Computed values

According to LAK, NiGe2 (Cmce) (r2SCAN-optimized geometry, lattice parameters a > b > c) has a product of bulk resistivity and electron mean free path for current along a, with constant mean free path of 19.7 ×10⁻¹⁶ Ω m², a ρ₀λ product along b (constant mean free path approximation) of 10.9 ×10⁻¹⁶ Ω m², a ρ₀λ product along c (constant mean free path approximation) of 10.9 ×10⁻¹⁶ Ω m² and a resistivity scaling figure of merit ρλ (constant-λ approximation, from orientation-averaged σ) of 12.8 ×10⁻¹⁶ Ω m².

At the LDA level, rutile-type TiO2 with 1 Ge substituted for Ti per 8 formula units (single-domain C2/m phase at 0 K, (001) thin film with 0% in-plane biaxial strain, axes as in undistorted rutile, a ≤ b, strain held fixed) (remark: the same calculation in r2SCAN+rVV10 missed its lab check; undoped rutile TiO2 comes out much too soft) shows an average static permittivity ⟨ε_s⟩ of 135, a total (electronic + ionic) out-of-plane dielectric constant of 152, a static ε_r (E ∥ a) of 127, a static dielectric constant along b of 127 and a total (ionic + electronic) dielectric constant in the c direction of 152.

According to GGA-PBEsol, polar orthorhombic (Pca21) Hf0.5Zr0.5O2 with Y on 6.25% of the cation sites and compensating vacancies on 1.56% of the O sites ((001) film at -1% biaxial strain, one quasi-random Hf15Zr15Y2O63 cell, uniform polarization reversal with oxygen crossing the cation planes, through Pbcm) (remark: not checked against measurements) has a polarization switching barrier of 148.4 meV per formula unit, an energy difference between the reversed and initial states at fixed dopant positions of 2.9 meV per formula unit and a c-axis spontaneous polarization, half the polarization change on switching of 66.2 μC/cm2.

According to RPBE, AlTi2C MAX phase (remark: not checked against measurements) has an electron-phonon coupling strength λ of 0.154, an a-axis transport EPC constant of 0.174, a λ_tr,c of 0.159 and an ω_ln (log-averaged phonon frequency) of 33.3 meV.

According to rev-vdW-DF2, the elementary step Rh(CH2CHCHCH2)* + * → Rh* + CH2CHCHCH2* on Rh(111) (remark: this method puts whole depositions too far uphill) has an energy change of the surface reaction, each species adsorbed on its own of 0.13 eV.

At the HSE06 on r2SCAN geometries level, a Ga atom (bonded to 5 O at 1.84 to 2.11 Å) in a-InGaZnO4 obtained at a quenching rate of 270 K ps⁻¹ (quenched, defect-free, sample ID 4) (remark: such values missed their lab check; a learned potential made the glass) shows a gallium-71 quadrupolar coupling C_Q of -20.0 MHz.

According to transition-state theory on HSE06-D3(BJ)//r2SCAN+rVV10, the reaction N-H* + Ru(tmm)(CO)3 → N-Ru(CO)3(tmm·H)* (Ru(tmm)(CO)3 = tricarbonyl(trimethylenemethane)ruthenium) at a full inhibitor layer of HCOOH (bound by HCOOH + NH2* → CHO2* + NH3; 4.3 per nm²) on amorphous Si3N4 with 4.3 NH2 and 4.3 NH per nm² (1.16 nm² cell, gas at 10 Pa) (remark: not checked against measurements; from a constrained structure, not a true saddle; its edge-sharing tetrahedra may be unusually reactive; one patch of a glass that a learned potential made; the slab has a lower form; the true top may be higher; with estimated vibrations) has a k_B T² d ln k/dT for the reaction from the adsorbed state at 250 °C of 1.48 eV, a log10 of the first-order rate constant for reaction of the adsorbed species, in s⁻¹, at 250 °C of -1.1, a log10(k_rev/s⁻¹) at 250 °C of 2.9 and a log10(r_fwd / s⁻¹) per site at 250 °C, reverse reaction neglected of -9.3.

At the r2SCAN+rVV10 level, SiH4 adsorbed on chlorinated α-Al2O3(0001), with 5.1 terminal Cl and 5.1 bridging OH per nm² (coverage 0.73 per nm², intact) shows an adsorbate net charge from Bader analysis of 0.02 e and an E_vac(after adsorption) − E_vac(before adsorption) of -0.19 eV.

At the LAK on r2SCAN geometries level, a Zn atom (bonded to 3 O and 1 H; to 4 O without the defect; 1.79 Å from the defect) at an O vacancy holding two H (charge +2; as one H on metal and a hydroxyl; the missing O was bonded to 2 Ga and 1 Zn; nearest metals Ga at 1.4 Å, Zn at 1.9 Å, Ga at 2.3 Å, Zn at 3.6 Å and Zn at 3.6 Å) in amorphous Ga-Zn oxide (Ga:Zn = 1:5) (remark: such values missed their lab check; a learned potential made the glass; includes a lasting rearrangement of the glass) shows a zinc-67 quadrupolar coupling C_Q of -27.2 MHz.

According to ωB97M-V//ωB97X-D3(BJ), the gas-phase dissociative ionization e⁻ + NMe2Pr → CH3NCH2CH2CH3⁺ (rearranged) + CH3 + 2 e⁻ (parent molecule: N,N-dimethylpropylamine) has a thermochemical reaction threshold ΔE(0 K) of 8.34 eV.

At the scalar-relativistic Hartree-Fock level, the isolated neutral Br–La diatomic system (lowest-energy electronic solution found, head-on encounter, energy as E_CM) (remark: not checked against measurements) shows a classical turning point at 1 eV of 2.101 Å, a classical turning point at 3 eV of 2.017 Å, a classical turning point at 10 eV of 1.829 Å, a classical turning point at 30 eV of 1.575 Å, a classical turning point at 100 eV of 1.250 Å and a classical turning point at 300 eV of 0.952 Å.

According to optB88-vdW//r2SCAN+rVV10, the reaction CH3S* + H2O → MeSH + OH* at a full inhibitor layer of methanethiol (bound by MeSH → CH3S* + ½ H2; 6.1 per nm²) on clean copper (111) surface (slab cell with a surface area of 1.48 nm²) (remark: r2SCAN+rVV10 missed its lab check on layers' densities and losses; a higher saddle may lie on the way; a lower path may exist) has a surface reaction barrier starting from the adsorbed state of 0.89 eV and an E_TS relative to the separated reactants of 0.62 eV.

According to HSE06 on r2SCAN geometries, an In atom (bonded to 6 O; 3.20 Å from the defect) at interstitial H (charge -1; as H on metal; nearest metals Zn at 1.9 Å, In at 1.9 Å, In at 2.1 Å, In at 3.2 Å and In at 3.3 Å) in non-crystalline In–Ga–Zn oxide with [In]:[Ga]:[Zn] = 2:2:1 (remark: such values missed their lab check, which had only other elements; a learned potential made the glass; usually not the lowest form at this charge) has a C_Q(¹¹⁵In) of -123 MHz.

At the PBE0-D3(BJ)//ωB97X-D3(BJ) level, the gas-phase dissociative electron attachment e⁻ + SbO(OH)2 → SbO(OH) + OH⁻ (remark: not checked against measurements) shows a thermochemical reaction threshold ΔE(0 K) of 0.34 eV.

According to RPBE ΔSCF on r2SCAN+rVV10 geometries, a C atom (bonded to H and 2 C, and to Mo of the surface; C-C 1.43 to 1.46 Å, C-surface Mo 2.25 Å; one of 2 alike) of intact adsorbed benzotriazole on adsorbate-free Mo(110) (0.89 nm⁻² coverage) (remark: not checked against measurements) has a core-level C 1s binding-energy shift (relative to C bonded to H and 2 C in gaseous benzotriazole, 1.38 and 1.41 Å from its heavy neighbours, after adding the adsorbate-free surface's work function) of -1.77 eV.

According to B3LYP-D4/C-PCM, the aqueous cleavage of the Si-O bond of Si-OH at a corner of the cube Si8O12, whose other corners bear H (a cluster model of SiO2) by HF with H3O⁺ (3 more waters included explicitly, 1 mol dm⁻³ etchant with its components already associated, proceeds associatively) (remark: this method missed its lab check) has a free energy difference at 25 °C between the two points that fix the ωB97M-V barrier (upper minus lower) of 75.8 kJ mol⁻¹.